Computed values

orthorhombic Sn4Rh2La (100) in Pnma, La termination above Sn; r2SCAN meta-GGA; electron work function 2.77 eV
2H-AlAuO2 (10-11) in P6_3/mmc, O termination above Au (out of AuO) and Al; r2SCAN meta-GGA; electron work function 5.63 eV
tetragonal Zn5PtZr (100) in P4/mmm, 3 Zn termination above ZrPtZn2; r2SCAN meta-GGA; electron work function 3.94 eV
YbGa2Al2 in I4/mmm, (001) surface, ending in half a plane of Yb over Ga; r2SCAN meta-GGA; electron work function 3.34 eV
half-Heusler BiNiY (111), Bi termination above Ni; r2SCAN meta-GGA; electron work function 4.82 eV
Y3FeGa3Ge2 in P-62m, (0001) surface, ending in Ga3Ge2 over Y3Fe; r2SCAN meta-GGA; electron work function 4.76 eV
infinite-layer CuSrO2 (001), a half layer of Sr termination above CuO2; r2SCAN meta-GGA; electron work function 1.07 eV
tetragonal ZnLa5Te4 (100) in I4/m, a half layer of LaTe termination above Te; r²SCAN+rVV10; electron work function 2.88 eV
hexagonal GaNiZr (11-21) in P-62m, NiGa termination above Zr; r2SCAN meta-GGA; electron work function 4.38 eV
orthorhombic AgCu7 (110) in Cmmm, a half layer of Ag termination above Cu; r2SCAN meta-GGA; electron work function 4.20 eV
monoclinic V5MnO12 (110) in C2, O termination above V; r2SCAN meta-GGA; electron work function 4.84 eV
tetragonal Au4Ti (101) in I4/m, Au termination above Ti; r2SCAN meta-GGA; electron work function 4.68 eV
cubic AlTi3C4 (210) in Pm-3m, TiAlC2 termination above Ti2C2; r2SCAN meta-GGA; electron work function 4.79 eV
orthorhombic In9Ni4Y11 (100) in Cmmm, 2 In (out of Ni2In2) termination above a half layer of Y, Y, 2 Ni (out of Ni2In2) and 2 In; r2SCAN meta-GGA; electron work function 3.78 eV
half-Heusler PdScSb (100), a half layer of Pd termination above ScSb; r2SCAN meta-GGA; electron work function 3.65 eV
tetragonal MoTaN (101) in P4/nmm, Ta termination above MoN; r2SCAN meta-GGA; electron work function 4.64 eV